First-principles data

crystal, system, method, remark, result
incoming N atom adsorbed on Ru(0001) with 2.0 CH2CHCHCH2 per nm² already on the surface, 1.02 nm² cell, optB88-vdW//rev-vdW-DF2, the same calculation in rev-vdW-DF2 missed its lab check on clean surfaces, "formation energy relative to NH3(g) and H2(g) -0.38 eV; change in adsorbate binding energy from the clean surface (positive = weakened, negative = strengthened) 0.00 eV"
interstitial O near the interface of HfO2/SiO2 on Si0.75Ge0.25(001) strained to Si, "0.0 Å into the Si0.75Ge0.25 from interface 1, the upper (001) face of Si0.75Ge0.25 against SiO2, bonded to 2 Si at charge 0, bonded to 2 Si at charge -2, Fermi level at the VBM of Si0.75Ge0.25, against O2 molecules", DFT-HSE06, one site in one model; its rebonding leaves an atom further out short of a bond; not converged with the cell's size; not checked against measurements, formation energy (q = -1) -0.85 eV
F interstitial in amorphous Ga-Zn-O (Ga:Zn = 2:1), "at a site where it rests at charge -1 as a fluoride ion, with F bonded to Ga at 2.05 Å, Zn at 2.05 Å, Fermi level at the conduction band minimum, against ½F2", DFT-r2SCAN, a learned potential made the glass; not checked against measurements; one site in one model; includes a lasting rearrangement of the glass, "defect formation energy, q = -1 -4.06 eV"
CH3N(CH)CHC(CH2)O on a NiSi(010) surface terminated by both Ni and Si atoms (indexed with b < a < c), -, r2SCAN+rVV10//rev-vdW-DF2, the same calculation in rev-vdW-DF2 missed its lab check, ΔEf [CH4(g)/NH3(g)/H2O(g)/H2(g) reference] 4.65 eV
"SiH3SiH2 on N(CH3)2-covered, Si-terminated TaSi2(10-12) (N(CH3)2 coverage 3.9 nm⁻²)", 1.53 nm² cell, rev-vdW-DF2, this method missed its lab check on clean surfaces; the surface itself rearranges; an adsorbed state may be short-lived, "formation energy relative to SiH4(g) and H2(g) -0.88 eV; change in adsorbate binding energy from the clean surface (positive = weakened, negative = strengthened) 0.52 eV"
substitutional F on the O site in amorphous Ga-Zn-O (Ga:Zn = 1:1), "at an O site originally bonded to Ga at 1.92 Å, Ga at 1.96 Å, Zn at 2.00 Å, Zn at 2.21 Å, Fermi level at the conduction band minimum, against ½F2 and ½O2", DD-PBE0, a learned potential made the glass; not checked against measurements; one site in one model, "defect formation energy, q = -1 -0.09 eV"
N_O near the SiO2/Al0.25Ga0.75N heterointerface on the polar faces, "5.5 Å into the amorphous SiO2 from interface 2, the N face, (000-1), of Al0.25Ga0.75N against SiO2, at a site bonded to 2 Si, Fermi level at the VBM of Al0.25Ga0.75N, against N2 molecules and O2 molecules", DFT-HSE06, one site in one model; not checked against measurements, formation energy (q = +1) 2.95 eV; formation energy (q = 0) 5.44 eV
Ga vacancy near the pseudomorphic Al0.25Ga0.75N/GaN(0001) interface, "6.1 Å into the Al0.25Ga0.75N from interface 2, the N face, (000-1), of GaN against Al0.25Ga0.75N, at a site bonded to 4 N, Fermi level at the VBM of GaN, against α-Ga", DFT-HSE06, one site in one model; the defect moves or rebonds away from this site; includes a wider rearrangement of the stack; not converged with the cell's size; a hybrid's energy for a metal is a doubtful reference; not checked against measurements, formation energy (q = +4) 5.75 eV; formation energy (q = +3) 5.72 eV
Hf(HF)NF3 adsorbed on Hf/N-terminated HfN(100), -, RPBE//rev-vdW-DF2, the same calculation in rev-vdW-DF2 missed its lab check, "formation energy taking Hf(s), HF(g), NH3(g) and H2(g) as the reference states -7.58 eV"
missing N atom near the interface of amorphous Al2O3 with amorphous Si3N4, "5.2 Å into the amorphous Si3N4 from interface 2, at a site bonded to 3 Si, Fermi level at the VBM of amorphous Si3N4, against N2 molecules", DFT-HSE06, one site in one model; not converged with the cell's size; not checked against measurements, formation energy (q = -3) 12.39 eV
a Si vacancy near the interface of nitrided SiO2 on the polar faces of 4H-SiC, "1.3 Å into the 4H-SiC from interface 2, the C face, (000-1), of 4H-SiC against nitrided SiO2, at a site bonded to 2 C + 2 N, Fermi level at the VBM of 4H-SiC, against Si", DFT-r2SCAN, one site in one model; includes a wider rearrangement of the stack; not checked against measurements, formation energy (q = 0) 4.61 eV; formation energy (q = -1) 6.36 eV; formation energy (q = -2) 8.96 eV
HCO on the (110) surface of molybdenum precovered with 6.2 iodine atoms per nm², 1.12 nm² cell, RPBE//rev-vdW-DF2, the same calculation in rev-vdW-DF2 missed its lab check on clean surfaces, "formation energy relative to CH4(g), H2O(g) and H2(g) 1.98 eV; change in adsorbate binding energy from the clean surface (positive = weakened, negative = strengthened) 1.02 eV"
O_i in the SiO2/Si(001) interface region under +1.5% biaxial strain, "5.1 Å into the amorphous SiO2 from interface 2, bonded to 1 O + 1 Si at charge 0, bonded to 2 Si at charge -2, Fermi level at the VBM of Si, against O2 molecules", DFT-r2SCAN, one site in one model; not converged with the cell's size; its depth differs with its charge; not checked against measurements, formation energy (q = -2) 1.48 eV
CCCC adsorbed on the Al/Ru termination of RuAl(110), -, optB88-vdW//rev-vdW-DF2, the same calculation in rev-vdW-DF2 missed its lab check, formation energy relative to CH4(g) and H2(g) 6.22 eV
cyclo[CCCHCHCHCH] adsorbed on Si-terminated Mo5Si3(110), -, rev-vdW-DF2, this method missed its lab check, formation energy relative to CH4(g) and H2(g) 6.08 eV
O vacancy close to the o-HfO2(100)/a-Al2O3 heterointerface, "4.2 Å into the amorphous Al2O3 from interface 1, at a site bonded to 3 Al, Fermi level at the VBM of orthorhombic HfO2, against O2 molecules", DFT-HSE06, one site in one model; not checked against measurements, formation energy (q = +1) 2.95 eV; formation energy (q = 0) 6.54 eV
atomic H adsorbed on Al-terminated γ-TiAl(110) precovered with 4.4 Al(CH3) per nm², 1.37 nm² cell, r2SCAN+rVV10//rev-vdW-DF2, the same calculation in rev-vdW-DF2 missed its lab check on clean surfaces; the slab's lower magnetic state isn't used, "energy of formation from H2(g) -0.02 eV; change in adsorbate binding energy from the clean surface (positive = weakened, negative = strengthened) 0.62 eV"
a-In-Sn-Zn-O (In:Sn:Zn = 3:1:2) containing an H_i defect, "mean over 4 sites with 1 In + 1 Zn around the site, Fermi level at the conduction band minimum, against ½H2", DFT-HSE06, a learned potential made the glass; not checked against measurements, formation energy E_f of the -1 charge state (-1 state restricted to the hydride) 1.37 eV
zinc interstitial near the heterointerface of an amorphous HfO2 film on amorphous InGaZn4O7, "3.9 Å into the amorphous InGaZn4O7 from interface 2, bonded to 4 O at charge +2, Fermi level at the VBM of amorphous InGaZn4O7, against hcp Zn", HISS, one site in one model; the defect moves or rebonds away from this site; a hybrid's energy for a metal is a doubtful reference; not checked against measurements, formation energy (q = +2) -6.52 eV
AlH(CH3) adsorbed on Al/Ir-terminated IrAl(110) precovered with 9.8 F per nm², 1.02 nm² cell, optB88-vdW//rev-vdW-DF2, "the same calculation in rev-vdW-DF2 missed its lab check on clean surfaces; the surface itself rearranges; the layer rearranges into a higher form than its reference, and a lower one may exist; the layer has a lower arrangement that the search missed; the search may have missed a lower arrangement of the layer; may include a further rebuilding of the surface", ΔE_form with Al(s) and CH4(g) as reference states -3.13 eV
V_Ga near the Al2O3/In0.5Ga0.5As(001) interface with As termination, "2.4 Å into the In0.5Ga0.5As from interface 1, the upper As-terminated (001) face of In0.5Ga0.5As against Al2O3, at a site bonded to 4 As, Fermi level at the VBM of In0.5Ga0.5As, against α-Ga", HISS, one site in one model; includes a wider rearrangement of the stack; not converged with the cell's size; a lower state of another sort isn't counted; a hybrid's energy for a metal is a doubtful reference; not checked against measurements, formation energy (q = 0) 2.77 eV
near-interface Si vacancy in HfO2/Si(001), "3.0 Å into the Si from interface 2, the lower (001) face of Si against HfO2, at a site bonded to 4 Si, Fermi level at the VBM of Si, against Si", DFT-r2SCAN, one site in one model; not converged with the cell's size; not checked against measurements, formation energy (q = +2) 3.90 eV
CCCHCHO/Rh(100), -, optB88-vdW//rev-vdW-DF2, the same calculation in rev-vdW-DF2 missed its lab check, "formation energy relative to CH4(g), H2O(g) and H2(g) 4.33 eV"
O vacancy near the interface of amorphous HfO2 on monolayer MoS2, "2.2 Å into the amorphous HfO2 from interface 2, at a site bonded to 3 Hf, Fermi level at the VBM of monolayer MoS2, against O2 molecules", HISS, one site in one model; a lower structure may be missing; not checked against measurements, formation energy (q = +2) -1.02 eV